Crystal  Symmetry  Case  Theory  Formation energy [eV]
Fe8Co2Ga  C2/m  neutral Fe vacancy, Fe-rich  r2SCAN meta-GGA  1.6
CsSbS2  P21/c, #14  neutral sulfur vacancy (V_{S}), in the sulfur-rich limit  r2SCAN meta-GGA  1.7
Zr2GeN  P63/mmc, #194  neutral germanium vacancy (V_{Ge}), in the germanium-rich limit  r2SCAN meta-GGA  1.9
SnCdAg2Te4  I-42m, #121  neutral silver vacancy (V_{Ag}), in the silver-rich limit  r2SCAN+rVV10  0.3
Nb4TaC4  Cm, #8  neutral carbon vacancy (V_{C}), in the carbon-rich limit  r2SCAN meta-GGA  1.3
BiInSe3  Pnma  neutral Bi vacancy, Bi-rich  r2SCAN+rVV10  2.9
W3MnLi4O12  P1, #1  neutral oxygen vacancy (V_{O}), in the oxygen-rich limit  r2SCAN+U  2.9
cubic V2ZrO7  Pa-3, #205  neutral oxygen vacancy (Vac_{O}), in the oxygen-rich limit  r2SCAN meta-GGA  4.9
AlMo2C MAX phase  -  neutral carbon vacancy (V_{C}), in the carbon-rich limit  r2SCAN meta-GGA  0.2
Y3GeN2  C2/m  neutral N vacancy, N-rich  r2SCAN meta-GGA  4.4
K2Fe2O7B2  P321, #150  neutral oxygen vacancy (V_{O}), in the oxygen-rich limit  r2SCAN+U  3.1
stannite SnMgCu2S4  -  neutral sulfur vacancy (V_{S}), in the sulfur-rich limit  r2SCAN meta-GGA  2.1
Ru6Ba4O19  I23, #197  neutral oxygen vacancy (V_{O}), in the oxygen-rich limit  r2SCAN meta-GGA  0.7
FeSr2N2  P-1, #2  neutral nitrogen vacancy (V_{N}), in the nitrogen-rich limit  r2SCAN meta-GGA  2.3
CuNbS2  P63/mmc  neutral S vacancy, S-rich  r2SCAN meta-GGA  4.1
CaCdTi2O6  R3  neutral O vacancy, O-rich  r2SCAN meta-GGA  4.8
LiVO5As  P21/m, #11  neutral oxygen vacancy (Vac_{O}), in the oxygen-rich limit  r2SCAN+U  2.7
Fe4MnTi  F-43m, #216  neutral iron vacancy (V_{Fe}), in the iron-rich limit  r2SCAN meta-GGA  2.2
NdNaS2  R-3m, #166  neutral sulfur vacancy (V_{S}), in the sulfur-rich limit  r2SCAN+rVV10  5.2
AlInAg2Te4  I-4, #82  neutral tellurium vacancy (V_{Te}), in the tellurium-rich limit  r2SCAN+rVV10  2.4
MnIrO4  Cmmm  neutral O vacancy, O-rich  r2SCAN meta-GGA  3.3
IrSc2O6  P321, #150  neutral oxygen vacancy (V_{O}), in the oxygen-rich limit  r2SCAN meta-GGA  3.1
Lu2Si2O7  P43212, #96  neutral silicon vacancy (V_{Si}), in the silicon-rich limit  r2SCAN meta-GGA  13.1
AlY2Se  Cmcm, #63  neutral aluminum vacancy (V_{Al}), in the aluminum-rich limit  r2SCAN meta-GGA  2.2
Ti4InN3  P63/mmc, #194  neutral nitrogen vacancy (V_{N}), in the nitrogen-rich limit  r2SCAN meta-GGA  3.4
Bi2ZnSr  I4/mmm, #139  neutral bismuth vacancy (V_{Bi}), in the bismuth-rich limit  r2SCAN+rVV10  0.9
Zr2HfN4  Pnma, #62  neutral nitrogen vacancy (V_{N}), in the nitrogen-rich limit  r2SCAN meta-GGA  1.7
ScNb4C4  I4/m  neutral C vacancy, C-rich  r2SCAN meta-GGA  1.7
defect chalcopyrite CdGa2Se4  I-4  neutral Se vacancy, Se-rich  r2SCAN+rVV10  2.8
BaGdCuO5B  P4bm, #100  neutral oxygen vacancy (V_{O}), in the oxygen-rich limit  r2SCAN meta-GGA  3.1
CdCu2SiTe2S2  C2, #5  neutral sulfur vacancy (V_{S}), in the sulfur-rich limit  r2SCAN+rVV10  2.7
HgAg2GeSeS3  Cm, #8  neutral sulfur vacancy (V_{S}), in the sulfur-rich limit  r2SCAN+rVV10  1.4